Calculated properties

We ran DD-PBE0 on HSE06 geometries on Mn_Zn in B4 zinc oxide (charge 0, spin 5/2, about C3v symmetry, nucleus: Zn with 4 O at 1.97 to 1.98 Å, 3.23 Å from the atom with the most spin, mean of 9 alike) (remark: the isotropic part lacks core polarization) and found that its a_iso(⁶⁷Zn) is 0.63 MHz and its axial hyperfine parameter b(⁶⁷Zn) (where A∥ = a + 2b) is 0.14 MHz.

We ran DD-PBE0 on HSE06 geometries on the Zn_Si-Se_Si associate in diamond cubic silicon (charge +1, spin 1/2, about Cs symmetry, nucleus: Zn with 3 Si at 2.33 to 2.40 Å and 1 Se at 2.62 Å, part of the defect, 2.4 Å from the atom with the most spin) (remark: probably depends on the cell's size; the isotropic part lacks core polarization) and found that its a_iso(⁶⁷Zn) is -14.1 MHz and its axial hyperfine parameter b(⁶⁷Zn) (where A∥ = a + 2b) is 8.29 MHz.